Calculated properties

## tungsten diselenide, 2D slab
DFT (PBEsol) results
electron affinity (EA): 3.7 eV

## rhombohedral CaAsTe₃ (R3̄, No. 148), 2D slab, 2 layers thick
PBE+D3(BJ) results
electron affinity (EA): 4.7 eV

## rhombohedral zinc thiogallate (R3̄m, No. 166), 2D slab, 2 layers thick
PBE+D3(BJ) results
electron affinity (EA): 4.1 eV

## zirconium nitride chloride, 2D slab
HSE06@PBE results
electron affinity (EA): 4.0 eV

## alpha-quartz germanium dioxide (0001) (P3₁21, No. 152), t_film = 7.7 Å
PBE+D3(BJ) results
electron affinity (EA): 5.5 eV

## BSbO4 (I41/amd), (110) surface, 8.9 Å film
r2SCAN+D3(BJ)-ATM results
electron affinity (EA): 6.3 eV

## zircon-type calcium chromate (110), t_film = 13.0 Å
r2SCAN+rVV10 results
remark: doubtful
electron affinity (EA): 5.3 eV

## rhombohedral Cd₂PI (112̄0) (R3m, No. 160), t_film = 4.3 Å
DFT (PBE) results
electron affinity (EA): 3.4 eV

## Zn3S2Se (Imm2), (010) surface, 11.6 Å film
PBEsol+U results
electron affinity (EA): 3.7 eV

## monoclinic MgZn₂S₃ (010) (Cc, No. 9), t_film = 17.2 Å
HSE06@PBE results
electron affinity (EA): 2.9 eV

## WMoSe₃Te, 2D slab
r2SCAN meta-GGA results
remark: doubtful
electron affinity (EA): 4.1 eV

## monoclinic ordered Hf₀.₅Zr₀.₅O₂ (001) (P2₁, No. 4), t_film = 5.2 Å
DFT (PBE) results
electron affinity (EA): 1.5 eV